{"compound": "a-GaZnO (Ga:Zn = 1:2)", "system": "O atom (bonded to 2 Ga and 1 Zn; 2.75 Å from the defect) at an O vacancy holding one H (charge +1; as H on metal; the missing O was bonded to 2 Ga and 1 Zn; nearest metals Zn at 1.9 Å, Ga at 2.0 Å, Ga at 2.4 Å, Zn at 3.2 Å and Ga at 3.3 Å)", "method": "r2SCAN", "remark": "not checked against measurements; a learned potential made the glass; without the cell's charged background, about 0.2 eV higher per unit of positive charge; with the core hole its sign may differ", "initial-state O 1s binding energy relative to the average for oxygen in the defect-free film [eV]": 0.30, "ΔE_B(O 1s, initial state) with respect to the same site in the defect-free cell [eV]": 0.37}
{"compound": "excess oxygen atom in a-Hf₄₁Si₁₁N₄₈", "system": "energetically most favourable site in one cell, with hafnium neighbours 2.04, 2.04 and 2.22 Å away, ZPVE omitted", "method": "RPBE on rescaled r²SCAN geometries", "remark": "not checked against measurements; a learned potential made the glass", "solution energy E_sol at the lowest-energy site (per atom, referenced to triplet O₂ gas) [eV]": -5.11}
{"compound": "MgZnSe₂", "space_group": "P4̄m2", "system": "Cd substitutional on Mg, ordered alloy, chemical potentials referenced to the elemental phases", "method": "r²SCAN+rVV10 with HSE06 band edges", "remark": "not checked against measurements", "formation energy with the Fermi level at midgap [eV]": 1.43, "stable charge state q at midgap E_F [e]": 0.00}
{"compound": "WO₃", "space_group": "P2₁/c", "system": "Ir substitutional on W", "method": "DD-RSH-CAM", "remark": "spin-orbit coupling matters here, and is left out; less sure for a partly filled d or f shell", "(+1/+2) charge transition level above the VBM [eV]": 1.23, "(+1/+2) charge transition level below the CBM [eV]": 2.63, "(0/+1) charge transition level above the VBM [eV]": 1.71, "(0/+1) charge transition level below the CBM [eV]": 2.15, "(-1/0) charge transition level above the VBM [eV]": 2.00, "(-1/0) charge transition level below the CBM [eV]": 1.86}